Computed values

* amorphous SiO2 with 4.1 OH/nm², reaction O-H* + Ru(EtCp)2 → O-Ru(EtCp)* + EtCpH (Ru(EtCp)2 = bis(ethylcyclopentadienyl)ruthenium) at a full inhibitor layer of benzotriazole (bound by benzotriazole + OH* → C6H4N3* + H2O; 2.1 per nm²), less one molecule per cell,, lateral cell area 1.45 nm², under 10 Pa of gas: transition-state theory on r2SCAN+rVV10 (remark: not checked against measurements; one patch of a glass that a learned potential made; the reference layer relaxed to a lower form; the slab has a lower form; with estimated vibrations) Arrhenius activation energy of the reaction from the adsorbed state (250 °C) 1.64 eV, log10 of the prefactor of the reaction from the adsorbed state in s⁻¹ (250 °C) 13.7, log10 of the rate constant of the reaction from the adsorbed state in s⁻¹ (250 °C) -2.1, log10 of the reverse rate constant in s⁻¹ (250 °C) 6.6, Arrhenius activation energy of desorption of the gaseous product (250 °C) 1.35 eV, log10 of the prefactor of desorption of the gaseous product in s⁻¹ (250 °C) 15.1
* β-Si3N4(0001) slab carrying 6.0 OH and 6.0 NH surface groups per nm², reaction O-H* + MoO2Cl2 → O-MoO2Cl* + HCl at a full inhibitor layer of (dimethylamino)trimethylsilane (bound by SiMe3(NMe2) + H* → SiC3H9* + C2H7N; 2.0 per nm²), less one molecule per cell,, lateral cell area 1.50 nm², under 10 Pa of gas: transition-state theory on r2SCAN+rVV10 (remark: not checked against measurements; the slab has a lower form; with estimated vibrations) Arrhenius activation energy of the reaction from the adsorbed state (400 °C) 0.73 eV, log10 of the prefactor of the reaction from the adsorbed state in s⁻¹ (400 °C) 13.2, log10 of the rate constant of the reaction from the adsorbed state in s⁻¹ (400 °C) 7.8, log10 of the reverse rate constant in s⁻¹ (400 °C) 10.4, Arrhenius activation energy of desorption of the gaseous product (400 °C) 0.28 eV, log10 of the prefactor of desorption of the gaseous product in s⁻¹ (400 °C) 14.8